Calculated properties

According to LDA, CuSbF2I2 (No. 99) has a N(E) within ~0.2 eV of EF of 0.097 states/eV per atom.
At the r2SCAN level, NbRh (No. 51) (+2% uniaxial strain along [010]) shows a N(E) within ~0.2 eV of EF of 1.007 states/eV per atom, a mean carrier speed at the Fermi energy of 3.989 10⁵ m/s, a strain energy of 5.429 meV atom⁻¹ and an axial stress under uniaxial loading (tensile positive) of 5.083 GPa.